Simulation summary

evGW0@r²SCAN run on C₆H₈N₂ (P2₁/c), pressure: 1.5 GPa finished: calculated smallest direct gap = 5.638 eV